MoCl4* on C2H5-precovered Mo(110), 3.6 C2H5 nm⁻² (1.12 nm² cell) was studied in RPBE//rev-vdW-DF2 (remark: the same calculation in rev-vdW-DF2 missed its lab check on clean surfaces; it may split as it lands; an adsorbed state may be short-lived), where its adsorption energy relative to that on the clean surface (positive = destabilized) equals 1.84 eV.
Within RPBE//r2SCAN+rVV10, the ligand transfer F* + AlCl2(CH3) → Cl* + AlFCl(CH3), which hands Cl to a top Sc atom (originally bonded to 5 F) on ScF3(100) at its fivefold site (1.62 nm² cell) (remark: not checked against measurements) is found to have an adsorption energy before reaction (negative if bound) of -1.26 eV and an E_rxn, isolated reactants to isolated products of 0.10 eV.
The reaction N2H4(g) → NH2* + NH2* (dissociative adsorption; NH2 goes to the N atom and NH2 to the In atom) at two bonded surface atoms (bare In and bare N) on clean InN(11-20) (1.40 nm² cell) was studied in r2SCAN+rVV10, where its product-state bond length of the newly formed N–N bond equals 1.46 Å and its d(N-In) of the new bond, product equals 2.09 Å.
Interstitial argon (Ar_i) in corundum-type Ga2O3 was studied in r2SCAN with HSE06 band edges (remark: the carriers may be the host's own; a lower state may be missing), where its lower end of the stable charge-state range equals 0.00 e.
An In atom (bonded to 5 O at 2.06 to 2.29 Å) in amorphous In-Ga-Zn-O (In:Ga:Zn = 1:3:2) (defect-free, quenched sample 6) was studied in LAK on r2SCAN geometries (remark: such values missed their lab check, which had only other elements; a learned potential made the glass; the sign means little, as η is near 1), where its ¹¹⁵In quadrupole coupling C_Q (eQV_zz/h) equals 191 MHz.
Within RPBE at r2SCAN's lattice, substitutional aluminum on the titanium site neighboring substitutional nitrogen on the oxygen site (AlTi–NO) in anatase TiO2 (charge +4, C1 symmetry, local vibrational mode: the 3rd highest of 4) (remark: its lab check passed, but had no case like this; the structure may be metastable in r2SCAN; may lie within the host's longitudinal optical band) is found to have a harmonic wavenumber ν̃ of 903 1/cm.
Within HSE06 on r2SCAN+rVV10 geometries, NaCl-type AlN with 12.5% Ga and 12.5% Y substitution on the cation sublattice (stress-free, one quasi-random Al36Ga6Y6N48 cell) (remark: this method missed its lab check) is found to have a calculated energy gap (counting any defect levels) of 3.90 eV.
An ordered monolayer of the carboxylic acid C13H10O2 (R-COOH → RCOO* + ½ H2, R = biphenyl-4-yl) on bare Ni(111) (3.21 molecules per nm², 1 per cell) was studied in rev-vdW-DF2, where its average number of bonds between adsorbate and surface, N_b equals 2 per molecule and its mean bond length between adsorbate O and surface Ni equals 1.94 Å.